Simulation summary

When orthorhombic Co2Pt3CuAl6 [Pmm2] is calculated with GGA-PBE (remark: doubtful: it includes the strain energy of another functional's geometry), the formation energy is -0.67 eV per atom.